Calculated properties

Q: What does HSE06 (relaxed in HSE06) give for Cl on O's site in amorphous InGaZnO4 (mean over sites) (remark: a learned potential made the glass; not checked against measurements; a lower hop is often missed; one hop doesn't show how mobile it is)?
A: The lowest single-hop migration barrier of Cl, charge +1 is 1.85 eV.

Task: estimate the transition-state theory with Eckart tunneling on PW6B95-D3(BJ)//ωB97X-D3(BJ) result for the homogeneous gas reaction WF6 + GeH3 → WF5 + GeH3F (abstraction route) (remark: not checked against measurements; strong spin-orbit coupling is left out).
Answer: base-10 logarithm of the limiting high-pressure rate constant k∞ in cm³ molecule⁻¹ s⁻¹ at 100 °C -10.7, base-10 logarithm of the limiting high-pressure rate constant k∞ in cm³ molecule⁻¹ s⁻¹ at 200 °C -11.0, base-10 logarithm of the limiting high-pressure rate constant k∞ in cm³ molecule⁻¹ s⁻¹ at 300 °C -11.1 and base-10 logarithm of the limiting high-pressure rate constant k∞ in cm³ molecule⁻¹ s⁻¹ at 400 °C -11.1

Task: estimate the HSE06 ΔSCF on r²SCAN+rVV10 geometries result for a surface Al atom (bonded to 3 O, and to Cl of the adsorbate; 0.2 Å below the adsorbate-free surface's top heavy atom) beside intact adsorbed BCl3 on bare amorphous Al2O3 (coverage 0.90 per nm²) (remark: its lab check passed, but had no case like this; one small patch, and a learned potential made the glass; its calibration, in a metal, may not carry over; at best metastable, as a reacted form is lower; a bond of the surface opens).
Answer: Al 2p3/2 BE (vs. E_vac of the adsorbate-free surface, one-point calibration to experiment) 79.45 eV

Task: estimate the r2SCAN result for a Ga atom (neighbours O at 1.83, 1.87, 1.90 and 1.99 Å; nearest metal Ga at 2.92 Å; 2.13 Å from the defect) at an O vacancy (charge +1; the missing O was bonded to 3 Ga; nearest metals Ga at 1.9 Å, Ga at 2.1 Å, Ga at 2.9 Å, Ga at 3.0 Å and Zn at 3.5 Å) in amorphous Ga-Zn oxide (Ga:Zn = 5:1) (remark: a learned potential made the glass; this form is never the stable one in HSE06).
Answer: s-orbital spin population in the atom's PAW sphere 0.015 electrons, p-electron spin moment of the atom within its PAW sphere 0.021 electrons and d spin density integrated over the atom's PAW sphere 0.008 electrons

Q: What does HSE06 give for a nearest-neighbor Fe_Ga–Sn_Ga pair in monoclinic gallia (charge +1, spin 5/2, on the Ga site with 6 O at a mean 2.00 Å and the Ga site with 6 O at a mean 2.00 Å, about C1 symmetry, nucleus: O with 2 Ga at 1.84 to 1.95 Å and 1 Fe at 1.93 Å, 1.93 Å from the atom with the most spin)?
A: The ¹⁷O principal hyperfine coupling constant (smallest in magnitude) is -9.29 MHz, the intermediate-magnitude principal value of the ¹⁷O hyperfine tensor is -12.5 MHz, the ¹⁷O HFC principal value Aii (greatest in magnitude) is -18.7 MHz and the core spin-polarisation contribution to A_iso(¹⁷O) is 4.11 MHz.

Q: What does ωB97M-V//r²SCAN+rVV10 give for the reaction In* + 3 F* + 2 iPrOH(g) → In vacancy + InF(OiPr)2(g) + 2 HF(g) at a top In atom (originally bonded to 3 O and 3 F) on F-terminated bixbyite In2O3(111) (3.4 F nm⁻²) (1.78 nm² cell) (remark: r2SCAN+rVV10 missed its lab check on which materials etch)?
A: The overall energy of reaction per atom etched is 7.14 eV.

Q: What does RPBE on r²SCAN geometries give for the recoil ejection of H from the surface of hydroxylated MgO(111), with 13.1 bridging OH per nm² (kick along the outward normal to the H atom, which has 1 H-O bond to the surface and is outermost, 0.91 nm² cell at 0 K) (remark: not checked against measurements)?
A: The unrelaxed binding energy of H (cost of removal as a neutral atom, all atoms fixed) is 5.20 eV.

Q: What does transition-state theory on r²SCAN+rVV10 give for a single Mg adatom at a close-packed step of W(110) (remark: this method missed its lab check on barriers; the slab's magnetism may be an artefact)?
A: The Γ_hop per path for step descent at 25 °C is 280 s⁻¹, the Γ_hop per path for step descent at 100 °C is 31000 s⁻¹, the Γ_hop per path for step descent at 250 °C is 6.5e+06 s⁻¹ and the Γ_hop per path for step descent at 400 °C is 1.3e+08 s⁻¹.

Q: What does HSE06 give for a C vacancy near the SiO2/4H-SiC(11-20) interface (0.7 Å into the 4H-SiC from interface 1, at a site bonded to 4 Si) (remark: one site in one model; the defect moves or rebonds away from this site)?
A: The net spin moment, q = 0 is 0.00 μ_B and the shortest Si-Si distance across the vacancy in charge state 0 is 2.98 Å.

Task: estimate the LAK on r²SCAN geometries result for an O atom (bonded to 3 Ga and 1 Zn at 1.84 to 2.23 Å) in non-crystalline In–Ga–Zn oxide with [In]:[Ga]:[Zn] = 1:4:1 (defect-free, quenched sample 8) (remark: such values missed their lab check; a learned potential made the glass).
Answer: nuclear quadrupole coupling constant C_Q of ¹⁷O 3.18 MHz

Task: estimate the r²SCAN ΔSCF on r²SCAN+rVV10 geometries result for an N atom (in a molecule with no bond to the surface; bonded to 2 C and Zr; one of 4 alike) of intact adsorbed Zr(NEtMe)4 on amorphous SiO2 with 4.1 Si-CH3 per nm² (coverage 0.69 per nm²) (remark: not checked against measurements; one small patch, and a learned potential made the glass).
Answer: initial-state part of the N 1s shift (relative to N bonded to 2 C and Zr in gaseous Zr(NEtMe)4) -0.16 eV

Q: What does r²SCAN+rVV10 on r²SCAN geometries give for the recoil ejection of CuCl from the surface of initially clean Cu(111) with 6.1 Cl atoms added per nm² (kick along the outward normal to the group CuCl as a whole with ligands that it shared with its neighbours, which has 9 Cu-Cu and 2 Cl-Cu bonds to the surface and whose Cu lies 1.86 Å below the highest atom, 0.66 nm² cell at 0 K) (remark: the same calculation in r2SCAN missed its lab check on differences between elements' cohesive energies)?
A: The E_removal (neutral CuCl to infinite separation, unrelaxed) is 5.20 eV.

Task: estimate the transition-state theory on HSE06-D3(BJ)//r²SCAN+rVV10 result for the reaction O-H* + SnBr4 → O-SnBr3* + HBr (first ligand exchange) on hydroxylated rutile-SnO2(110) carrying 4.7 terminal OH nm⁻² and 4.7 bridging OH nm⁻² (1.29 nm² cell) (remark: r2SCAN+rVV10 missed its lab check on barriers; a lower path may exist; sensitive to the slab's thickness).
Answer: log rate (base 10, s⁻¹ per free site) with the gas at 1 Torr as the initial state, at 100 °C -4.3, log rate (base 10, s⁻¹ per free site) with the gas at 1 Torr as the initial state, at 200 °C -3.4, log rate (base 10, s⁻¹ per free site) with the gas at 1 Torr as the initial state, at 300 °C -2.7, log rate (base 10, s⁻¹ per free site) with the gas at 1 Torr as the initial state, at 400 °C -2.3, common logarithm of the rate constant in s⁻¹ for the adsorbed reactant to cross the barrier at 100 °C -2.2 and common logarithm of the rate constant in s⁻¹ for the adsorbed reactant to cross the barrier at 200 °C 1.0

Task: estimate the DD-r²SCAN result for the point defect H_i in rhombohedral lanthanum aluminum oxide (net spin 1 μB at charge 0 and 0 μB at charge -1) (remark: one charge is never the lowest (negative U); one vibration describes it poorly; such values missed their lab check).
Answer: Huang–Rhys factor for lattice relaxation after the charge-state change -1 → 0, evaluated in charge state 0 27, 1D effective phonon energy ħΩ, charge 0, 0/-1 CCD 48 meV, Huang–Rhys factor for lattice relaxation after the charge-state change 0 → -1, evaluated in charge state -1 42, 1D effective phonon energy ħΩ, charge -1, 0/-1 CCD 47 meV and emission linewidth at 0 K for hole capture by the -1 charge state 0.48 eV

Q: What does LDA give for Y-doped monoclinic HfO2 (P21/c) with Y on 12.5% of cation sites and charge-compensating vacancies on 3.12% of O sites (clamped to the polar phase's (001) plane at +2% biaxial strain, in its own lowest orientation, one quasi-random Hf28Y4O62 cell) (remark: not checked against measurements)?
A: The mean static relative permittivity at constant strain is 17.1, the static out-of-plane κ at fixed strain, long and twofold axes in the film plane is 19.2, the orientationally averaged ε∞ is 4.82, the lowest principal static dielectric constant at constant strain is 15.0, the intermediate principal low-frequency dielectric constant at constant strain, ionic plus electronic is 17.3 and the largest eigenvalue of the static dielectric tensor at fixed strain is 19.2.

Task: estimate the rev-vdW-DF2 result for the reaction ZrHCpCl2* + H* → ZrCpCl2* + H2* on Al-terminated D023-ZrAl3(110).
Answer: dTS(Zr-H), breaking bond 2.87 Å, H···H distance in the TS, forming bond 0.98 Å, transition-state imaginary-mode wavenumber with immobile slab atoms, sign dropped 745 cm-1, net atomic Bader charges summed over the adsorbate in the transition state -1.01 e and ΔZPE‡ (forward) -0.09 eV